Simulation summary

Crystal & Symmetry & System & Method & Remark & Result \\
\hline
Ti6RuAlC4 & P-6m2, hexagonal & neutral ruthenium-on-titanium antisite (site 1 of 3), supercell of 48 atoms & HSE06 hybrid DFT & - & density of states within about 0.4 eV of the Fermi level 0.312 states/eV per atom \\
Ta3WMo2(1 1 0) surface & P4/mmm, tetragonal & 9.0 Å slab & HISS & - & density of states within about 0.2 eV of the Fermi level 0.609 states/eV per atom \\
O1-nickel(IV) oxide & - & magnesium atom occupying a nickel lattice site, substituted fraction x = 1/9 & r2SCAN+D3(BJ) & - & lattice constant a 2.807 Å; lattice constant c 4.201 Å; mean distance from the doped site to its 6 nearest neighbours 1.999 Å; change in volume per atom -2.029 % \\
Mn3Fe9Co2Ni & Cm, monoclinic & - & GGA-PBEsol & doubtful & volume 10.1 Å³ per atom \\